Simulation summary

Formula	Case	Functional	Calculated widest gap near the Fermi level [eV]	Calculated gap between filled and empty levels [eV]	Net spin moment of the cell [μB]	Largest spin moment on one atom [μB]
Nb3TeCl7	neutral Cl vacancy (site 3 of 3) in a sheet, 33-atom cell	HSE12	1.419	1.419	1	0.241